First-principles data

[r²SCAN+SOC + Boltzmann transport with a constant mean free path] Mg3Pt (#185), r2SCAN structure (remark: the same calculation in r2SCAN missed its lab check; may not be converged): apparent charge-carrier density from the modulus of the mean Hall constant at 295 K = 31.5 ×10²² cm⁻³, 295 K Hall mobility per nm of MFP = 0.124 cm²/Vs
[LAK on r²SCAN geometries] non-crystalline Ga-Zn oxide of metal composition Ga:Zn = 5:1, Zn atom (bonded to 4 O at 1.92 to 2.06 Å), defect-free, quenched sample 3 (remark: such values missed their lab check; a learned potential made the glass): ⁶⁷Zn quadrupolar coupling constant C_Q = -13.2 MHz
[HSE06] cubic Y2O3, H interstitial adjacent to an Al atom occupying an Y lattice site, charge +2, spin 1/2, on the Y site with 6 O at a mean 2.28 Å, about C1 symmetry, nucleus: Al with 4 O at 1.80 to 1.82 Å, part of the defect, 3.09 Å from the atom with the most spin (remark: the isotropic part lacks core polarization): isotropic component of the aluminum-27 hyperfine interaction = -3.96 MHz, axial part b of the aluminum-27 hyperfine interaction (A∥ = A_iso + 2b) = 0.40 MHz
[r2SCAN] ZnO (P63mc) with Pb on 1.39% of the Zn sites (5.9×10²⁰ cm⁻³), periodic array of neutral dopants, at the undoped r2SCAN lattice, no spin-orbit coupling (remark: not checked against measurements): computed mean height above the valence band edge of the impurity band in the forbidden gap = 0.55 eV, computed energy of the in-gap impurity band bottom with respect to the valence band edge = 0.37 eV, computed high-energy edge of the impurity band in the forbidden gap, measured from the top of the valence band = 0.58 eV, in-gap impurity band filling = 100 %, Pb character of the in-gap impurity band = 22 %, fraction of the in-gap impurity band localized on the nearest neighbors of Pb = 55 %
[optB88-vdW//rev-vdW-DF2] reaction Ni(CH2CHCH2)(Cp)* → Ni(CH2CHCH2)* + (Cp)* on Ni-terminated δ-Ni2Si(100) (axes b < a < c) (remark: the same calculation in rev-vdW-DF2 missed its lab check; an adsorbate's ring lies on the surface, and has nearly left its metal; the saddle has no imaginary mode on a rigid slab): reaction barrier measured from the adsorbed reactant = 0.28 eV
[r2SCAN] Cu substituting for Si at the (211) twin boundary in C11b WSi2, substituting on the most open Si site, one solute atom per 0.85 nm² (remark: not checked against measurements): E_seg relative to a substitutional site in bulk WSi2 (negative if bound) = -0.43 eV
[r2SCAN] 4H-SiC (P63mc), Mg on Si's site next to P on C's site, 4H polytype, charge -1, C3v symmetry, local vibrational mode: the 4th highest of 5, mostly of atoms other than the defect's Mg, 2-fold degenerate, in a phonon gap (remark: its lab check passed, but had no case like this): harmonic vibrational frequency = 708 1/cm, harmonic frequency with ²⁶Mg replacing ²⁴Mg at the defect's Mg site = 707 1/cm
[r²SCAN+rVV10//rev-vdW-DF2] reaction Si2H6* → SiH3SiH2* + H* on Ru/Si-terminated CsCl-type RuSi(110) with 3.1 PF3 per nm² preadsorbed, 0.97 nm² cell (remark: the same calculation in rev-vdW-DF2 missed its lab check on clean surfaces' barriers; an adsorbate has partly split; it may split as it lands): reaction barrier measured from the adsorbed reactant = 0.92 eV
[r²SCAN+rVV10] OH/Si(111) at 1 ML coverage (one OH atop each surface Si), band of the skeletal bend at Mo bonded to Cl and three O (mixed with the torsion of OH bonded to Si; 2 modes per cell) at the reacting site after the step O-H* + MoO2Cl2 → O-MoO2Cl* + HCl, 1.2 nm² cell (remark: an idealized termination; the product may have lower forms): lowest harmonic frequency in the band = 326 1/cm, highest harmonic frequency in the band = 346 1/cm
[PBEsol] amorphous InGaZnO4 with 6.9 OH per nm², band of the rock of SiH3 bonded to O (mixed with the skeletal bend at SiH3 bonded to O; 2 modes per cell) at the reacting site before the step O-SiH3* + H2O → O-SiH2(OH)* + H2 (earlier: SiH3(NiPr2) binds at O-H and loses NiPr2 as HNiPr2), 1.2 nm² cell (remark: such values missed their lab check in r2SCAN+rVV10; one small patch, and a learned potential made the glass): ω_harm (intensity-weighted mean) = 693 1/cm
[r2SCAN] PtSi (#62), MnP-type structure, axes b < a < c, in tension along [001], other stresses relaxed (remark: in r2SCAN the structure is unstable, or nearly so, even before it's strained): dilatation at 12.5% applied strain in tension = 4.2 %, dilatation at 13.1% applied strain in tension = 4.3 %
[r²SCAN+rVV10] shorted MIM structure with VN(001) plates and a (001)-oriented P4mm BaTiO3 insulator, 16 cation planes thick, ending in TiO2 below and BaO above, rock-salt VN strained to fit the film, abrupt single-domain model, polarized toward the top interface, planes counted from the interface that the polarization points away from (remark: not checked against measurements): polar cation–anion off-centring along the film normal in cation layer 7 = 0.15 Å, polar cation–anion off-centring along the film normal in cation layer 8 = 0.13 Å, polar cation–anion off-centring along the film normal in cation layer 9 = 0.14 Å, polar cation–anion off-centring along the film normal in cation layer 10 = 0.13 Å, polar cation–anion off-centring along the film normal in cation layer 11 = 0.14 Å, polar cation–anion off-centring along the film normal in cation layer 12 = 0.12 Å
[HSE06-D3(BJ)//r²SCAN+rVV10] otherwise H-covered AlN(0001), reaction AlCH3(g) + NH2* → NH(AlH(CH3))* (insertion in a surface bond) at a surface Al atom, H on three top atoms in four, a neighbouring Al bears H, 1.00 nm² cell (remark: not checked against measurements; a lower path may exist; the path was followed in a higher electronic state; the surface rearranged as it relaxed): apparent activation energy (TS relative to the separated reactants) = -1.49 eV, activation energy of the reverse reaction = 2.11 eV
[harmonic transition-state theory on RPBE//rev-vdW-DF2] splitting of surface-bound SiH2I2 into adsorbed SiHI2 and one hydrogen adatom on the silicon-terminated (111) face of CoSi2 precovered with 5.4 cobalt atoms per square nanometer, 1.12 nm² cell (remark: no saddle was found on the path): 300 °C reverse rate constant per site at unit coverages, log10(k/s⁻¹) = 7.4, log10 of the reaction probability per incident gas molecule at 300 °C = 0.0
[HISS] beta-Si3N4 (P63/m), Mg on Si's site next to Si on N's site, on the N site with 3 Si neighbours at a mean 1.73 Å, net spin 1 μB at charge 0 and 0 μB at charge -1, in a metastable form at charge 0 (remark: it has rearranged away from the named sites; such values missed their lab check): vertical luminescence energy for conduction-band electron capture, initial defect charge 0 = 1.55 eV, vertical excitation energy from the defect level to the CBM, initial charge state -1 = 3.76 eV, vertical transition energy for radiative hole capture, initial charge state -1 = 2.87 eV, vertical photoionization energy for hole emission from charge state 0 = 5.07 eV
[r2SCAN] MgAl2O4 spinel (Fd-3m), interstitial Ru (remark: the spin is unsure; a lower state may be missing): m_loc(Ru), q = +5, PAW-sphere projection = 2.17 μ_B, m_loc(Ru), q = +3, PAW-sphere projection = 0.82 μ_B, m_loc(Ru), q = +1, PAW-sphere projection = 0.84 μ_B, m_loc(Ru), q = -1, PAW-sphere projection = 0.81 μ_B
[r2SCAN] C (Fd-3m), Rh on C's site, net spin 0 μB at charge +1 and 1 μB at charge 0 (remark: other motions may carry the capture; the carrier changes its orbital on the way; such barriers missed their lab check, and real ones can be far lower): Marcus barrier for conduction-band electron capture by the +1 charge state = 2.30 eV
[rev-vdW-DF2] Al(N(CH3)2)(C2H5)2 adsorbed at the Al termination of D0₂₃ ZrAl3(110) (remark: this method missed its lab check on binding energies; some starts fell apart, so it may be short-lived): Gibbs free energy change on adsorption (harmonic) at 200 °C and 10 Pa = -0.58 eV, Gibbs free energy change on adsorption (harmonic) at 300 °C and 10 Pa = -0.26 eV, Gibbs free energy change on adsorption (harmonic) at 400 °C and 10 Pa = 0.05 eV
[r2SCAN] non-crystalline Ga-Zn oxide of metal composition Ga:Zn = 1:1, O atom (bonded to 2 Ga and 1 Zn; 2.44 Å from the defect) at an O vacancy (charge +2; the missing O was bonded to 1 Ga and 3 Zn; nearest metals Ga at 2.1 Å, Zn at 2.2 Å, Zn at 2.3 Å, Zn at 2.4 Å and Zn at 3.7 Å) (remark: such values missed their lab check; a learned potential made the glass): C_Q(¹⁷O) = 4.66 MHz, EFG tensor asymmetry = 0.78
[G0W0@ωB97X-D3(BJ)//ωB97X-D3(BJ)] gaseous Zn(CF3)2, name: bis(trifluoromethyl)zinc (remark: not checked against measurements): binding energy of the occupied level numbered 14 from the HOMO, degenerate sets counted once = 38.0 eV, binding energy of the occupied level numbered 15 from the HOMO, degenerate sets counted once = 40.4 eV
[PBEsol] monoclinic ZrO2 (P21/c), Sb migration by the interstitial mechanism, path: the lowest for long-range travel within one plane, charge -1 (remark: a rival form or path lies close; not checked against measurements): ΔP_min, lowest principal value of the transition-state elastic dipole tensor less the orientational average of the ground-state one (P > 0 for expansion) = -5.2 eV, second-largest eigenvalue of the migration dipole tensor P_sad − ⟨P_gs⟩, ground state averaged over its orientations, positive sign for dilation = 10.4 eV, maximum eigenvalue of the elastic dipole difference P_saddle − ⟨P_gs⟩, with ⟨ ⟩ the average over orientations (positive = expansive) = 14.7 eV
[r2SCAN] amorphous oxide with a metal composition of In:Ga:Zn = 3:2:1, 12 non-hydroxyl O atoms (those within 4 Å of the defect) at interstitial H (charge -1; as a hydroxyl; nearest metals Ga at 2.3 Å, Ga at 2.6 Å, Zn at 2.6 Å, Ga at 2.7 Å and In at 2.9 Å) (remark: not checked against measurements; a learned potential made the glass; it may ionize in a larger cell; metals trap two of the electrons, and in HSE06 such forms are almost never as stable as charge +1; without the cell's charged background, about 0.2 eV higher per unit of positive charge): average initial-state O 1s BE shift vs. the same atoms in the defect-free cell = -0.05 eV
[r²SCAN molecular dynamics] surface-chlorinated monoclinic HfO2(-111), Cl coverage 2.3 terminal + 6.9 bridging per nm², recoil ejection of HfCl from the surface, kick along the outward normal to the group HfCl as a whole with ligands that it shared with its neighbours, which has 6 Hf-O, 1 Hf-Cl and 1 Cl-Hf bonds to the surface and whose Hf lies 2.88 Å below the highest atom, 1.31 nm² cell at 0 K, one trajectory after a recoil of 15.58 eV, the departing fragment being the kicked atoms with any ligands that hung on them, less any that have broken away (remark: may be off, as the trajectory didn't conserve energy well): E_⊥ of the departing fragment at 344.68 fs = 1.54 eV, E_⊥ of the departing fragment at 392.68 fs = 1.13 eV
[TASK] interstitial Si near the interface of SiO2 on Si3N4, 2.4 Å into the amorphous Si3N4 from interface 1, bonded to 2 N + 1 O + 1 Si at charge +2, bonded to 2 N + 1 Si at charge -2 (remark: one site in one model; the glass itself may hold the carrier; includes a wider rearrangement of the stack; the same calculation in HSE06 missed its lab check): (+2/+1) charge transition level above the VBM of amorphous Si3N4 = 0.44 eV